Simulation summary

With PBEsol with a finer k-mesh on r2SCAN+rVV10 geometries, we obtain for the TiN(110)/w-AlN(0001)/TiN(110) heterostructure under short-circuit boundary conditions (8 cation monolayers, single-domain state, abrupt contacts to rs-TiN strained onto the film) (remark: the same calculation in r2SCAN+rVV10 missed its lab check; the electrode is strained by up to 6.0%; includes any change in the interface's bonding) an electron barrier change ΔΦn upon polarization switching (away from the electrode minus toward it) of 1.39 eV. Calculations on the etch step (*Ge)(*Si)SiCl2 + HCl(g) → (*Ge)SiCl3 + *SiH (HCl breaking the Si-Si back bond; once the site has reacted with 1 Cl2) on Si0.5Ge0.5(100) (2×1) reconstruction with one Cl on each atom of the dimers (1.22 nm² slab cell) with rev-vdW-DF2//r2SCAN+rVV10 (remark: r2SCAN+rVV10 missed its lab check on barriers; includes the strain of a crowded layer; one random arrangement of the alloy) yield an E(TS) − E(adsorbed state) of 1.61 eV, an ETS relative to the separated reactants of 1.45 eV, a backward reaction barrier of 2.34 eV and an effective activation energy Ea,eff (largest uphill climb from any state to a later one) of 1.61 eV.